Calculated properties

CuAu(101) on a Ta2O5(100) (B-type pentoxide type) substrate / r²SCAN+rVV10 with HSE06 band edges / electron barrier height 0.610 eV